{"compound": "Ti2V3C4", "space_group": "C2/m, No. 12", "system": "substitutional chromium on the vanadium site (5-fold site), substitution level 1/9", "method": "r2SCAN", "substitution energy [eV]": 1.4}
{"compound": "Nb6Zn7", "space_group": "R-3m, No. 166", "system": "substitutional tungsten on the niobium site (15-fold site), substitution level 1/24", "method": "HSE06", "substitution energy [eV]": 0.8}
{"compound": "HgZn3S3Te", "space_group": "P3m1, No. 156", "system": "substitutional selenium on the sulfur site (next to 3 Hg and 1 Zn), substitution level 1/12", "method": "LDA", "remark": "doubtful: it includes the strain energy of another functional's geometry", "substitution energy [eV]": 0.4}
{"compound": "TiTaAl4", "space_group": "Cmcm", "system": "Ag substituting for Ti, 1 in 6", "method": "PBEsol", "substitution energy [eV]": 1.7}
{"compound": "L12 PtCu3", "system": "substitutional calcium on the copper site, substitution level 1/24", "method": "rev-vdW-DF2", "remark": "doubtful: it includes the strain energy of another functional's geometry", "substitution energy [eV]": -0.3}
{"compound": "hexagonal WC", "system": "substitutional vanadium on the tungsten site, substitution level 1/18", "method": "r2SCAN", "substitution energy [eV]": 0.1}
{"compound": "Sr2Ag3ZnAl4", "space_group": "C222", "system": "Mg substituting for Ag (4-fold site), 1 in 9", "method": "PET-OMat-S (machine-learned potential)", "substitution energy [eV]": 0.4}
{"compound": "Sc3RhGa3Si2", "space_group": "P31m", "system": "Zr substituting for Sc, 1 in 9", "method": "r2SCAN+D3(BJ)-ATM", "substitution energy [eV]": 0.3}